First-principles data

crystal & symmetry & system & theory & remark & work function [eV] \\
\hline
InMo$_{3}$S$_{3}$ & #176 & (0001) surface plane, 11.1 Å film & SCAN+rVV10 & doubtful: the cells may differ in a second way, such as a distortion that only some of them made, so their differences needn't come from the stated change & 4.71 \\
Te$_{4}$VZr & #10 & ultrathin sheet, 1 layer & rVV10 & - & 5.09 \\
LaNi2GeN & Cmcm & (100) surface, 3.7 Å film & vdW-DF-C09 & - & 2.97 \\
LaMg$_{2}$Pt$_{2}$ & #139 & (100) surface plane, 8.1 Å film & DFT (LDA) & - & 3.73 \\
MoRu2 & - & (0001) film, about 13 Å thick, with Ni for the outermost Ru & DFT (r2SCAN) & - & 4.19 \\
NiSn & P6/mmm & (10-11) surface, 5.2 Å film & hybrid DFT (HSE06) & - & 4.41 \\
AgPdY$_{2}$ & #123 & (110) surface plane, 5.0 Å film & hybrid DFT (HSE06) & - & 2.98 \\
AuMg$_{4}$Zn$_{3}$ & #166 & (10$\bar{1}$0) surface plane, 6.6 Å film & r2SCAN+SOC & - & 3.99 \\
Ge$_{2}$Ru$_{2}$Sr & #70 & (010) surface plane, 7.8 Å film & DFT (LDA) & - & 4.34 \\
La2CrAl3 & P63/mmc & (10-10) surface, 9.9 Å film & hybrid DFT (HSE06) & - & 2.80 \\
Cu$_{2}$Ga$_{2}$MgSc & #164 & (11$\bar{2}$0) surface plane, 8.5 Å film & r2SCAN+D3(BJ) & - & 4.21 \\
Ca$_{2}$Pd$_{2}$Sr & #127 & (100) surface plane, 7.9 Å film & hybrid DFT (HSE06) & - & 2.42 \\
C$_{4}$Hf$_{2}$NbW & #12 & (010) surface plane, 6.3 Å film & r2SCAN+SOC & - & 3.69 \\
Al$_{4}$Cu$_{2}$Ti$_{3}$ & #12 & (110) surface plane, 11.2 Å film & DFT (r2SCAN) & - & 4.02 \\
Co$_{2}$Ge$_{2}$Lu & #139 & (100) surface plane, 7.7 Å film & vdW-DF-cx & - & 4.13 \\
Au$_{4}$CuGa$_{2}$Sr & #166 & (10$\bar{1}$0) surface plane, 6.3 Å film & DFT-PBEsol & - & 4.05 \\
Ta3Mo4 & I4/mmm & (101) surface, 9.5 Å film & DFT-PBEsol & - & 3.87 \\
Ga$_{6}$SeTe$_{5}$ & - & Hg at the Ga position (HgGa) (site 2 of 6) in a sheet, 1 in 18 & DFT (LDA) & doubtful & 5.14 \\
MgFe4Rh5 & P4/mmm & (110) surface, 6.3 Å film & DFT-PBEsol & - & 4.83 \\
TiAg & - & (101) film, about 14 Å thick & DFT-PBEsol & - & 4.21 \\
AlIn$_{2}$Zr$_{3}$ & #123 & (110) surface plane, 6.5 Å film & hybrid DFT (HSE06) & - & 3.90 \\
AlB$_{2}$ & - & thin (10$\bar{1}$1)-oriented layer, about 10 Å thick, with In for the outermost Al & DFT-PBEsol & doubtful & 3.44 \\
Au5Cu & - & (100) film, about 10 Å thick, with Zn for the outermost Au & DFT-PBEsol & - & 4.20 \\
NbS$_{3}$Te$_{3}$W$_{2}$ & #8 & ultrathin sheet, 3 layers & r2SCAN+rVV10 & doubtful & 5.05 \\
TaCu5 & P4/mmm & (101) surface, 10.5 Å film & OFR2 & - & 4.46 \\
In$_{2}$La$_{6}$Sb & #189 & (10$\bar{1}$0) surface plane, 22.6 Å film & v2-sregTM & - & 2.98 \\
Co$_{2}$CrFe & #119 & (100) surface plane, 3.5 Å film & DFT-PBEsol & - & 4.26 \\
TaNb2Al9 & C2/m & (110) surface, 10.5 Å film & DFT-PBEsol & - & 4.01 \\
W3MoC4 & Imm2 & (100) surface, 4.3 Å film & r2SCAN+SOC & - & 4.50 \\
CaIr$_{2}$ScTa & #119 & (100) surface plane, 8.7 Å film & optB88-vdW & - & 3.66 \\
NbS$_{7}$SeW$_{3}$ & #8 & ultrathin sheet, 1 layer & vdW-DF-C09 & doubtful & 5.84 \\
Pt$_{5}$Rh$_{2}$ & #12 & (001) surface plane, 18.2 Å film & DFT (LDA) & - & 5.36 \\